Q: What does r²SCAN+rVV10 with HSE06 band edges give for F-43m CuI(110) on P63/mmc MoTe2(0001)?
A: The hole barrier from the film into the substrate is -0.469 eV and the electron barrier from the substrate into the film is 0.878 eV.

Task: estimate the r²SCAN+rVV10 with HSE06 band edges result for R-3m KLaO2(0001) on I4/mmm Ca4P2O(001), fit 2.
Answer: hole barrier from the film into the substrate 0.672 eV and electron barrier from the substrate into the film 3.77 eV

Q: What does r²SCAN+rVV10 with HSE06 band edges give for Fm-3m KCl(100) on R-3m Ca2PI(0001), fit 2?
A: The hole barrier from the film into the substrate is -1.85 eV and the electron barrier from the substrate into the film is 2.42 eV.

Task: estimate the r²SCAN+rVV10 with HSE06 band edges result for the NaCl(110)/ilmenite-type CaSnO3(01-12) heterointerface, fit 4.
Answer: hole barrier from the film into the substrate -0.624 eV and electron barrier from the substrate into the film 1.26 eV

Task: estimate the r²SCAN+rVV10 with HSE06 band edges result for the Y6WO12(11-20)/WS2(0001) heterointerface.
Answer: hole barrier from the film into the substrate -0.116 eV and electron barrier from the substrate into the film 2.80 eV

Q: What does r²SCAN+rVV10 with HSE06 band edges give for the KZnF3(100)/InP(100) heterointerface, fit 2?
A: The hole barrier from the film into the substrate is -3.31 eV and the electron barrier from the substrate into the film is 1.68 eV.

Q: What does r²SCAN+rVV10 with HSE06 band edges give for the MgCl2(0001)/SrF2(111) heterointerface?
A: The hole barrier from the film into the substrate is 0.310 eV and the electron barrier from the substrate into the film is -1.76 eV.

Task: estimate the r²SCAN+rVV10 with HSE06 band edges result for the tetragonal PbTiO3(100)/SiGe(110) heterointerface.
Answer: hole barrier from the film into the substrate -2.21 eV and electron barrier from the substrate into the film -0.358 eV